Calculated properties

binary-encounter-Bethe (BEB) theory on G0W0 levels//ωB97X-D3(BJ) run on gaseous HfCp(NMe2)2, name: (cyclopentadienyl)bis(dimethylamido)hafnium (remark: not checked against measurements) finished: total cross section for ionization by electron impact at 8 eV = 0.836 Å², total cross section for ionization by electron impact at 10 eV = 2.45 Å², total cross section for ionization by electron impact at 12 eV = 4.46 Å², total cross section for ionization by electron impact at 15 eV = 8.27 Å², total cross section for ionization by electron impact at 20 eV = 15.9 Å², total cross section for ionization by electron impact at 30 eV = 26.5 Å²
binary-encounter-Bethe (BEB) theory on G0W0 levels//ωB97X-D3(BJ) run on gaseous Mo(CO)5(py), name: pentacarbonyl(pyridine)molybdenum (remark: not checked against measurements) finished: total cross section for ionization by electron impact at 8 eV = 0.378 Å², total cross section for ionization by electron impact at 10 eV = 1.65 Å², total cross section for ionization by electron impact at 12 eV = 3.03 Å², total cross section for ionization by electron impact at 15 eV = 5.59 Å², total cross section for ionization by electron impact at 20 eV = 12.4 Å², total cross section for ionization by electron impact at 30 eV = 22.9 Å²
binary-encounter-Bethe (BEB) theory on G0W0 levels//ωB97X-D3(BJ) run on gaseous Ga(NEtMe)2, name: bis(ethylmethylamido)gallium (remark: not checked against measurements) finished: total cross section for ionization by electron impact at 8 eV = 0.110 Å², total cross section for ionization by electron impact at 10 eV = 0.982 Å², total cross section for ionization by electron impact at 12 eV = 1.98 Å², total cross section for ionization by electron impact at 15 eV = 4.60 Å², total cross section for ionization by electron impact at 20 eV = 10.4 Å², total cross section for ionization by electron impact at 30 eV = 18.7 Å²
binary-encounter-Bethe (BEB) theory on G0W0 levels//ωB97X-D3(BJ) run on gaseous Ir(MeCp)(CO)2, name: dicarbonyl(methylcyclopentadienyl)iridium (remark: not checked against measurements) finished: total cross section for ionization by electron impact at 8 eV = 0.113 Å², total cross section for ionization by electron impact at 10 eV = 0.918 Å², total cross section for ionization by electron impact at 12 eV = 2.38 Å², total cross section for ionization by electron impact at 15 eV = 4.83 Å², total cross section for ionization by electron impact at 20 eV = 10.4 Å², total cross section for ionization by electron impact at 30 eV = 18.7 Å²
binary-encounter-Bethe (BEB) theory on G0W0 levels//ωB97X-D3(BJ) run on gaseous Mo(iPrCp)2H2, name: dihydridobis(isopropylcyclopentadienyl)molybdenum (remark: not checked against measurements) finished: total cross section for ionization by electron impact at 8 eV = 0.685 Å², total cross section for ionization by electron impact at 10 eV = 2.14 Å², total cross section for ionization by electron impact at 12 eV = 4.70 Å², total cross section for ionization by electron impact at 15 eV = 10.7 Å², total cross section for ionization by electron impact at 20 eV = 21.8 Å², total cross section for ionization by electron impact at 30 eV = 37.2 Å²
binary-encounter-Bethe (BEB) theory on Hartree-Fock orbitals with an ωB97M-V threshold run on gaseous Fe(dmbd)(CO)2, name: dicarbonyl(2,3-dimethylbutadiene)iron (remark: not checked against measurements; a ground state's spin is unsure) finished: total cross section for ionization by electron impact at 8 eV = 0.151 Å², total cross section for ionization by electron impact at 10 eV = 0.879 Å², total cross section for ionization by electron impact at 12 eV = 1.62 Å², total cross section for ionization by electron impact at 15 eV = 2.93 Å²
binary-encounter-Bethe (BEB) theory on G0W0 levels//ωB97X-D3(BJ) run on gaseous IrCp(CO)2, name: dicarbonyl(cyclopentadienyl)iridium (remark: not checked against measurements) finished: total cross section for ionization by electron impact at 8 eV = 0.0845 Å², total cross section for ionization by electron impact at 10 eV = 0.817 Å², total cross section for ionization by electron impact at 12 eV = 2.19 Å², total cross section for ionization by electron impact at 15 eV = 4.45 Å², total cross section for ionization by electron impact at 20 eV = 9.33 Å², total cross section for ionization by electron impact at 30 eV = 16.7 Å²
binary-encounter-Bethe (BEB) theory on G0W0 levels//ωB97X-D3(BJ) run on gaseous Ir(iPr-amd)(CO), name: carbonyl(N,N'-diisopropylacetamidinato)iridium (remark: not checked against measurements) finished: total cross section for ionization by electron impact at 8 eV = 0.493 Å², total cross section for ionization by electron impact at 10 eV = 2.00 Å², total cross section for ionization by electron impact at 12 eV = 3.76 Å², total cross section for ionization by electron impact at 15 eV = 7.63 Å², total cross section for ionization by electron impact at 20 eV = 15.9 Å², total cross section for ionization by electron impact at 30 eV = 27.6 Å²
binary-encounter-Bethe (BEB) theory on Hartree-Fock orbitals with an ωB97M-V threshold run on gaseous NiMe2(cod), name: (1,5-cyclooctadiene)dimethylnickel (remark: not checked against measurements; its ionization threshold is unsure) finished: total cross section for ionization by electron impact at 8 eV = 0.0981 Å², total cross section for ionization by electron impact at 10 eV = 0.669 Å², total cross section for ionization by electron impact at 12 eV = 1.55 Å², total cross section for ionization by electron impact at 15 eV = 3.88 Å², total cross section for ionization by electron impact at 20 eV = 8.86 Å², total cross section for ionization by electron impact at 30 eV = 17.0 Å²
binary-encounter-Bethe (BEB) theory on G0W0 levels//ωB97X-D3(BJ) run on gaseous AlH(vinyl), name: hydrido(vinyl)aluminium (remark: not checked against measurements) finished: total cross section for ionization by electron impact at 8 eV = 0.0420 Å², total cross section for ionization by electron impact at 10 eV = 0.436 Å², total cross section for ionization by electron impact at 12 eV = 1.14 Å², total cross section for ionization by electron impact at 15 eV = 2.52 Å², total cross section for ionization by electron impact at 20 eV = 4.77 Å², total cross section for ionization by electron impact at 30 eV = 7.57 Å²
binary-encounter-Bethe (BEB) theory on G0W0 levels//ωB97X-D3(BJ) run on gaseous HfI3, name: hafnium triiodide (remark: not checked against measurements) finished: total cross section for ionization by electron impact at 8 eV = 0.0528 Å², total cross section for ionization by electron impact at 10 eV = 0.351 Å², total cross section for ionization by electron impact at 12 eV = 2.59 Å², total cross section for ionization by electron impact at 15 eV = 7.12 Å², total cross section for ionization by electron impact at 20 eV = 12.6 Å², total cross section for ionization by electron impact at 30 eV = 18.5 Å²
binary-encounter-Bethe (BEB) theory on G0W0 levels//ωB97X-D3(BJ) run on gaseous Te(vinyl)2, name: divinyltellurium (remark: not checked against measurements) finished: total cross section for ionization by electron impact at 8 eV = 0.108 Å², total cross section for ionization by electron impact at 10 eV = 0.833 Å², total cross section for ionization by electron impact at 12 eV = 2.02 Å², total cross section for ionization by electron impact at 15 eV = 4.25 Å², total cross section for ionization by electron impact at 20 eV = 7.83 Å², total cross section for ionization by electron impact at 30 eV = 12.7 Å²
binary-encounter-Bethe (BEB) theory on G0W0 levels//ωB97X-D3(BJ) run on gaseous InMe(OiPr), name: isopropoxo(methyl)indium (remark: not checked against measurements) finished: total cross section for ionization by electron impact at 8 eV = 0.0712 Å², total cross section for ionization by electron impact at 10 eV = 0.453 Å², total cross section for ionization by electron impact at 12 eV = 1.22 Å², total cross section for ionization by electron impact at 15 eV = 3.10 Å², total cross section for ionization by electron impact at 20 eV = 7.16 Å², total cross section for ionization by electron impact at 30 eV = 12.9 Å²
binary-encounter-Bethe (BEB) theory on G0W0 levels//ωB97X-D3(BJ) run on gaseous TaMeCl2, name: dichloro(methyl)tantalum (remark: not checked against measurements; a ground state's spin is unsure) finished: total cross section for ionization by electron impact at 8 eV = 0.0748 Å², total cross section for ionization by electron impact at 10 eV = 0.497 Å², total cross section for ionization by electron impact at 12 eV = 1.06 Å², total cross section for ionization by electron impact at 15 eV = 3.19 Å², total cross section for ionization by electron impact at 20 eV = 7.09 Å², total cross section for ionization by electron impact at 30 eV = 11.9 Å²
binary-encounter-Bethe (BEB) theory on G0W0 levels//ωB97X-D3(BJ) run on gaseous Fe(CO)3(py), name: tricarbonyl(pyridine)iron (remark: not checked against measurements) finished: total cross section for ionization by electron impact at 8 eV = 0.314 Å², total cross section for ionization by electron impact at 10 eV = 1.05 Å², total cross section for ionization by electron impact at 12 eV = 1.92 Å², total cross section for ionization by electron impact at 15 eV = 3.78 Å², total cross section for ionization by electron impact at 20 eV = 8.83 Å², total cross section for ionization by electron impact at 30 eV = 16.9 Å²
binary-encounter-Bethe (BEB) theory on G0W0 levels//ωB97X-D3(BJ) run on gaseous SiMe2(OtBu), name: (tert-butoxo)dimethylsilicon (remark: not checked against measurements) finished: total cross section for ionization by electron impact at 8 eV = 0.103 Å², total cross section for ionization by electron impact at 10 eV = 0.430 Å², total cross section for ionization by electron impact at 12 eV = 1.04 Å², total cross section for ionization by electron impact at 15 eV = 3.12 Å², total cross section for ionization by electron impact at 20 eV = 8.50 Å², total cross section for ionization by electron impact at 30 eV = 16.1 Å²
binary-encounter-Bethe (BEB) theory on G0W0 levels//ωB97X-D3(BJ) run on gaseous Ta(OH)3, name: trihydroxotantalum (remark: not checked against measurements) finished: total cross section for ionization by electron impact at 8 eV = 0.991 Å², total cross section for ionization by electron impact at 10 eV = 1.86 Å², total cross section for ionization by electron impact at 12 eV = 2.54 Å², total cross section for ionization by electron impact at 15 eV = 3.99 Å², total cross section for ionization by electron impact at 20 eV = 6.34 Å², total cross section for ionization by electron impact at 30 eV = 9.43 Å²
binary-encounter-Bethe (BEB) theory on G0W0 levels//ωB97X-D3(BJ) run on gaseous BiI2, name: bismuth diiodide (remark: not checked against measurements) finished: total cross section for ionization by electron impact at 8 eV = 0.0204 Å², total cross section for ionization by electron impact at 10 eV = 0.666 Å², total cross section for ionization by electron impact at 12 eV = 2.90 Å², total cross section for ionization by electron impact at 15 eV = 6.49 Å², total cross section for ionization by electron impact at 20 eV = 10.7 Å², total cross section for ionization by electron impact at 30 eV = 15.1 Å²
binary-encounter-Bethe (BEB) theory on Hartree-Fock orbitals with an ωB97M-V threshold run on gaseous V(OMe)4, name: tetramethoxovanadium (remark: not checked against measurements) finished: total cross section for ionization by electron impact at 8 eV = 0.0111 Å², total cross section for ionization by electron impact at 10 eV = 0.129 Å², total cross section for ionization by electron impact at 12 eV = 0.260 Å², total cross section for ionization by electron impact at 15 eV = 1.59 Å², total cross section for ionization by electron impact at 20 eV = 5.07 Å²
binary-encounter-Bethe (BEB) theory on G0W0 levels//ωB97X-D3(BJ) run on gaseous ZrO, name: zirconium monoxide (remark: not checked against measurements; a ground state's spin is unsure; spin-contaminated) finished: total cross section for ionization by electron impact at 8 eV = 0.486 Å², total cross section for ionization by electron impact at 10 eV = 1.39 Å², total cross section for ionization by electron impact at 12 eV = 2.14 Å², total cross section for ionization by electron impact at 15 eV = 3.48 Å², total cross section for ionization by electron impact at 20 eV = 5.05 Å², total cross section for ionization by electron impact at 30 eV = 6.62 Å²
binary-encounter-Bethe (BEB) theory on G0W0 levels//ωB97X-D3(BJ) run on gaseous Ta(NtBu)H, name: (tert-butylimido)hydridotantalum (remark: not checked against measurements; a ground state's spin is unsure; spin-contaminated; lacks the spin-orbit correction) finished: total cross section for ionization by electron impact at 8 eV = 0.460 Å², total cross section for ionization by electron impact at 10 eV = 1.31 Å², total cross section for ionization by electron impact at 12 eV = 2.55 Å², total cross section for ionization by electron impact at 15 eV = 5.23 Å², total cross section for ionization by electron impact at 20 eV = 10.0 Å², total cross section for ionization by electron impact at 30 eV = 16.1 Å²
binary-encounter-Bethe (BEB) theory on G0W0 levels//ωB97X-D3(BJ) run on gaseous Co(C2H4), name: (ethylene)cobalt (remark: not checked against measurements; a ground state's spin is unsure; spin-contaminated) finished: total cross section for ionization by electron impact at 8 eV = 0.357 Å², total cross section for ionization by electron impact at 10 eV = 0.931 Å², total cross section for ionization by electron impact at 12 eV = 1.62 Å², total cross section for ionization by electron impact at 15 eV = 2.78 Å², total cross section for ionization by electron impact at 20 eV = 4.79 Å², total cross section for ionization by electron impact at 30 eV = 7.65 Å²
binary-encounter-Bethe (BEB) theory on G0W0 levels//ωB97X-D3(BJ) run on gaseous SiCpMe2, name: (cyclopentadienyl)dimethylsilicon (remark: not checked against measurements) finished: total cross section for ionization by electron impact at 8 eV = 0.0977 Å², total cross section for ionization by electron impact at 10 eV = 0.806 Å², total cross section for ionization by electron impact at 12 eV = 1.91 Å², total cross section for ionization by electron impact at 15 eV = 4.44 Å², total cross section for ionization by electron impact at 20 eV = 9.58 Å², total cross section for ionization by electron impact at 30 eV = 16.7 Å²
binary-encounter-Bethe (BEB) theory on Hartree-Fock orbitals with an ωB97M-V threshold run on gaseous ZrCl(OEt), name: chloro(ethoxo)zirconium (remark: not checked against measurements; its ionization threshold is unsure; a ground state's spin is unsure) finished: total cross section for ionization by electron impact at 8 eV = 0.424 Å², total cross section for ionization by electron impact at 10 eV = 1.16 Å², total cross section for ionization by electron impact at 12 eV = 1.76 Å²
binary-encounter-Bethe (BEB) theory on G0W0 levels//ωB97X-D3(BJ) run on gaseous Al(MeCp), name: (methylcyclopentadienyl)aluminium (remark: not checked against measurements) finished: total cross section for ionization by electron impact at 8 eV = 0.0412 Å², total cross section for ionization by electron impact at 10 eV = 1.16 Å², total cross section for ionization by electron impact at 12 eV = 2.59 Å², total cross section for ionization by electron impact at 15 eV = 4.79 Å², total cross section for ionization by electron impact at 20 eV = 8.89 Å², total cross section for ionization by electron impact at 30 eV = 14.3 Å²
binary-encounter-Bethe (BEB) theory on G0W0 levels//ωB97X-D3(BJ) run on gaseous NbO2, name: niobium dioxide (remark: not checked against measurements) finished: total cross section for ionization by electron impact at 8 eV = 0.0159 Å², total cross section for ionization by electron impact at 10 eV = 0.292 Å², total cross section for ionization by electron impact at 12 eV = 0.653 Å², total cross section for ionization by electron impact at 15 eV = 1.82 Å², total cross section for ionization by electron impact at 20 eV = 3.68 Å², total cross section for ionization by electron impact at 30 eV = 5.97 Å²
binary-encounter-Bethe (BEB) theory on G0W0 levels//ωB97X-D3(BJ) run on gaseous CoH(iPr-amd), name: (N,N'-diisopropylacetamidinato)hydridocobalt (remark: not checked against measurements) finished: total cross section for ionization by electron impact at 8 eV = 0.0262 Å², total cross section for ionization by electron impact at 10 eV = 0.522 Å², total cross section for ionization by electron impact at 12 eV = 1.41 Å², total cross section for ionization by electron impact at 15 eV = 4.14 Å², total cross section for ionization by electron impact at 20 eV = 10.4 Å², total cross section for ionization by electron impact at 30 eV = 19.9 Å²
binary-encounter-Bethe (BEB) theory on G0W0 levels//ωB97X-D3(BJ) run on gaseous ZrCl, name: zirconium monochloride (remark: not checked against measurements; a ground state's spin is unsure) finished: total cross section for ionization by electron impact at 8 eV = 0.602 Å², total cross section for ionization by electron impact at 10 eV = 1.69 Å², total cross section for ionization by electron impact at 12 eV = 2.74 Å², total cross section for ionization by electron impact at 15 eV = 4.72 Å², total cross section for ionization by electron impact at 20 eV = 7.05 Å², total cross section for ionization by electron impact at 30 eV = 9.40 Å²